First-principles data

| Crystal | System | Theory | Remark | Result |
|---|---|---|---|---|
| the reaction N2H4* → 2 NH2* on Mo/N-terminated β-Mo2N(001) | - | optB88-vdW//rev-vdW-DF2 | the same calculation in rev-vdW-DF2 missed its lab check | barrier height from the adsorbed reactant to the transition state 0.21 eV; TS energy vs. gas-phase reactant -1.58 eV |
| SiHCl(ads) → SiH(ads) + Cl(ads) on Ni-terminated δ-Ni2Si(100) (axes b < a < c) | - | RPBE//rev-vdW-DF2 | - | barrier height from the adsorbed reactant to the transition state 0.37 eV |
| SiBrCl3* → SiBrCl2* + Cl* on the Si-terminated NbSi2(10-12) surface | - | optB88-vdW//rev-vdW-DF2 | the same calculation in rev-vdW-DF2 missed its lab check | barrier height from the adsorbed reactant to the transition state 0.46 eV; TS energy vs. gas-phase reactant -0.09 eV |
| reaction Mo((CH3)3CN)2* → Mo((CH3)3CN)* + (CH3)3CN* on Si-terminated tetragonal MoSi2(112) | - | RPBE//rev-vdW-DF2 | the saddle has no imaginary mode on a rigid slab; a much lower path may exist | barrier height from the adsorbed reactant to the transition state 1.39 eV |
| the reaction cyclo[C(C(CH)(CH3))CHCHC(CH3)CHCH]* → cyclo[C(C(CH)(CH3))CHCHC(CH2)CHCH]* + H* on Ru(10-11) | - | optB88-vdW//rev-vdW-DF2 | the same calculation in rev-vdW-DF2 missed its lab check | barrier height from the adsorbed reactant to the transition state 0.35 eV |
| breakdown of SiF(CH3)2 already adsorbed on iridium (111) into SiFCH3* and CH3* | - | optB88-vdW//rev-vdW-DF2 | the same calculation in rev-vdW-DF2 missed its lab check | barrier height from the adsorbed reactant to the transition state 0.40 eV |
| surface dissociation step CH3* + * → CH2* + H* on Hf/N-terminated HfN(100) | - | r²SCAN+rVV10//rev-vdW-DF2 | the same calculation in rev-vdW-DF2 missed its lab check; the program warned about an electronic state | barrier height from the adsorbed reactant to the transition state 1.54 eV |
| SiHF* → SiH* + F* on Rh(211) | - | RPBE//rev-vdW-DF2 | - | barrier height from the adsorbed reactant to the transition state 1.16 eV |
| the reaction SiI2OCH(CH2N(CH3)2)(CH3)* → dmap* + SiI2* on Si-terminated NiSi2(111) | dmap: 1-dimethylamino-2-propoxide | optB88-vdW//rev-vdW-DF2 | the same calculation in rev-vdW-DF2 missed its lab check; the saddle has no imaginary mode on a rigid slab; a reactant or product has no intact minimum | barrier height from the adsorbed reactant to the transition state 0.74 eV |
| the reaction AlH2Br* → AlHBr* + H* on Mo(110) | - | r²SCAN+rVV10//rev-vdW-DF2 | the same calculation in rev-vdW-DF2 missed its lab check | barrier height from the adsorbed reactant to the transition state 0.02 eV; TS energy vs. gas-phase reactant -3.47 eV |
| CHCHCHCHCH* → CHCHCCHCH* + H* on the Al-terminated θ-CuAl2(001) surface | - | r²SCAN+rVV10//rev-vdW-DF2 | the same calculation in rev-vdW-DF2 missed its lab check | barrier height from the adsorbed reactant to the transition state 1.04 eV |
| surface dissociation step CH3CH(CH3)NCHCHN* + * → CH3CH(CH3)NCHCH* + N* on Ni/Si-terminated NiSi(111) | - | optB88-vdW//rev-vdW-DF2 | the same calculation in rev-vdW-DF2 missed its lab check | barrier height from the adsorbed reactant to the transition state 1.09 eV |